Simulation summary

TlSe-type KInS<sub>2</sub> [I4/mcm, #140] | r2SCAN+rVV10 | calculated band gap 2.71 eV
tetragonal Al<sub>2</sub>SiS [I-42d, #122] | DFT-HSE06 | calculated band gap 1.75 eV
CuAu2RhO4 [C2/m] | DFT-r2SCAN | calculated band gap 0.00 eV
cubic LiBa<sub>2</sub>Sb [Fm-3m, #225] | DFT-HSE06 | calculated band gap 0.00 eV
KNa3H4 [Pm-3m] | DD-RSH-CAM | calculated band gap 5.68 eV
CaAlF5 [C2221] | DFT-PBE | calculated band gap 6.83 eV
K3MoF6 [P21/c] | r2SCAN+U | calculated band gap 4.24 eV
cubic K<sub>2</sub>AgSbCl<sub>6</sub> [Fm-3m, #225] | DFT-HSE06 | calculated band gap 2.08 eV